Computed values

CrRuGa intermetallic (I4mm, no. 107) was studied in DFT (r2SCAN), where its volume-normalized absorption cross section of a small nanosphere in water (400–700 nm) equals 9.7 μm²/μm³ and its volume-normalized absorption cross section of a small nanosphere in water (700–1350 nm) equals 3.7 μm²/μm³.
the chromium palladium arsenide CrPdAs (P-62m, no. 189) was studied in DFT (r2SCAN), where its volume-normalized absorption cross section of a small nanosphere in water (400–700 nm) equals 13 μm²/μm³ and its volume-normalized absorption cross section of a small nanosphere in water (700–1350 nm) equals 4.0 μm²/μm³.
FeRuIr2 (P4/mmm) was studied in DFT (r2SCAN), where its volume-normalized absorption cross section of a small nanosphere in water (400–700 nm) equals 7.4 μm²/μm³ and its volume-normalized absorption cross section of a small nanosphere in water (700–1350 nm) equals 2.0 μm²/μm³.
ZrTi2Nb intermetallic (P4/mmm, no. 123) was studied in DFT (r2SCAN), where its volume-normalized absorption cross section of a small nanosphere in water (400–700 nm) equals 15 μm²/μm³ and its volume-normalized absorption cross section of a small nanosphere in water (700–1350 nm) equals 4.5 μm²/μm³.